According to r²SCAN, polar orthorhombic (Pca21) ZrO2 with Ca on 3.12% of the cation sites and compensating vacancies on 1.56% of the O sites (stress-free, one quasi-random Zr31CaO63 cell, uniform polarization reversal through the tetragonal structure) (remark: the same calculation in r2SCAN+rVV10 missed its lab check; real films switch at far lower fields) has an ideal coercive field from the steepest point of the switching energy profile, forward of 7.7 MV/cm and a backward-switching intrinsic E$_{c}$, from the steepest gradient of the energy–polarization path of 5.8 MV/cm.

According to r2SCAN+rVV10, the reaction B-C + NH3 → B-NH2 + H-C of one molecule with one B-C bond in a-SiBCN containing 8 at.% H (Si$_{28}$B$_{24}$N$_{54}$C$_{8}$H$_{10}$ cell) (at one 1.64 Å bond picked for a low transition state and for a low product, with the attacked B bonded to 1 N and 2 C, and the leaving C to 2 B and 2 Si at angles of 91°, 117° and 121° to the bond) (remark: this method missed its lab check on reaction energies; the glass is a bond-switching model; this glass's gap and easiest reactions may be those of defects) has a Gibbs energy of reaction Δ$_{r}$G (25 °C, all partial pressures 1 bar) of -1.47 eV, a Gibbs energy of reaction Δ$_{r}$G (400 °C, all partial pressures 1 bar) of -0.81 eV and a Gibbs energy of reaction Δ$_{r}$G (900 °C, all partial pressures 1 bar) of 0.02 eV.

According to r2SCAN-D4/SMD//B3LYP-D4, HF-mediated Ga–P bond scission in the GaP model cluster Ga(OH)$_{2}$(H$_{2}$O)-PH$_{2}$ in water (explicit solvation by 2 further H2O, 1 mol dm⁻³ etchant, mechanism in which the metal first coordinates the new ligand) (remark: this method missed its lab check; includes the metal's uptake of water; the metal may hold too few waters) has a ΔG$_{RC}$ relative to isolated reactants (T = 25 °C) of -20.7 kJ mol⁻¹, a Gibbs energy of the first transition state relative to the separated reactants (Ga-F forms, Ga-O breaks and 2 H transfers, 25 °C) of 13.5 kJ/mol, a relative free energy ΔG of IM1 at 25 °C (bond still intact, new ligand other than water at the metal centre, separated reactants taken as zero) of -33.9 kJ mol⁻¹, a ΔG of TS2 vs. separated reactants (H transfer, 25 °C) of 20.0 kJ mol⁻¹, a ΔG of the second intermediate vs. separated reactants (bond intact, new ligand other than H2O on the metal, 25 °C) of -19.1 kJ mol⁻¹ and a Gibbs energy ΔG of the post-reactive complex relative to the reactants at infinite separation (25 °C) of -32.9 kJ mol⁻¹.

At the HSE06//r2SCAN+rVV10 level, the surface of amorphous HfO$_{2}$, initially clean, on which O atoms at an areal density of 5.0 nm⁻² have each been replaced with 2 F (periodic surface cell, 1.20 nm² in area) (remark: a rebuilt layer, which a real surface needn't reach; one patch of a glass that a learned potential made) shows a highest occupied state of the slab's upper half relative to the vacuum level of -8.53 eV and a lowest unoccupied eigenvalue of the upper half of the slab, aligned to the vacuum level of -2.99 eV.

According to PBEsol ΔSCF on r2SCAN+rVV10 geometries, a Hf atom (bonded to 3 N and C, and to Ru and Al of the surface) of intact adsorbed HfCp(NMe2)3 on clean RuAl(110) slab (1.00 nm⁻² coverage) (remark: not checked against measurements; partly dissociated, with a bond stretched by over 18%; at best metastable, as a reacted form is lower; less sure for a transition metal in a compound) has a core-level Hf 4f7/2 binding-energy shift (relative to Hf bonded to 3 N and 5 C in gaseous HfCp(NMe2)3, after adding the adsorbate-free surface's work function) of -0.65 eV.

According to B2GP-PLYP-D3(BJ)//ωB97X-D3(BJ), the gas-phase ion-pair formation e⁻ + Ni(CO)(CNMe) → Ni(CO)⁺ + CNMe⁻ (as loosely held pieces) + e⁻ (CNMe: methyl isocyanide) (remark: not checked against measurements; the double hybrid and the other functionals disagree) has a thermochemical threshold E$_{th}$(0 K) of 11.11 eV.

According to r²SCAN, a Zn atom (bonded to 4 O; 3.04 Å from the defect) at interstitial H (charge -1; as a hydroxyl; nearest metals Ga at 2.4 Å, In at 2.6 Å, In at 2.8 Å, Ga at 2.8 Å and In at 2.8 Å) in low-density amorphous structure of InGaZnO$_{4}$ at 5.53 grams per cubic centimetre (remark: not checked against measurements; a learned potential made the glass; the structure isn't a minimum in HSE06; metals trap two of the electrons, and in HSE06 such forms are almost never as stable as charge +1; includes a lasting rearrangement of the glass; without the cell's charged background, about 0.2 eV higher per unit of positive charge; with the core hole its sign may differ) has an initial-state zinc 1s core-electron binding energy minus its mean value in the film without defects of -0.11 eV and a defect-induced initial-state shift in the Zn 1s binding energy of the same atom of -0.10 eV.

According to RPA@PBEsol//r2SCAN+rVV10, HF on an a-Si$_{3}$N$_{4}$ slab with 4.3 F and 4.3 NH groups per nm² (molecularly adsorbed at 0.86 per nm²) (remark: not checked against measurements; one small patch, and a learned potential made the glass; the surface is metastable, as it has a lower form) has an adsorption energy, negative when adsorption is favourable of -0.44 eV.